Computed values

Within r2SCAN+rVV10, the reaction S-S + HCl → S-Cl + H-S of one molecule with one S-S bond in GeS2 glass (at one 2.05 Å bond picked for a low transition state, with the attacked S bonded to 1 S and 1 Ge, and the leaving S to 1 S and 1 Ge at an angle of 100° to the bond, at the transition state) (remark: a learned potential made the glass; the highest of 2 saddles; the attacked bond doesn't fully break) is found to have a separation between the attacked S and the departing S of 2.12 Å, a r(S_attacked–Cl_molecule) of 2.69 Å, a separation between the incoming molecule's Cl and the transferred H of 4.55 Å and an interatomic distance between the departing S and the migrating H of 1.37 Å.